Calculated properties

| Formula | Symmetry | Theory | Formation energy per atom [eV atom⁻¹] |
|---|---|---|---|
| zinc gallium aluminum sulfide (Zn4GaAl5S12) | P1 | HSE06 | -1.1 |
| molybdenum beryllium silicide (Mo2Be3Si) | P4332 | r2SCAN | -0.4 |
| Fe4As5Se3 | P1 | r2SCAN | -0.2 |
| hafnium titanium nitride (Hf6TiN8) | Fm-3m | r2SCAN | -1.9 |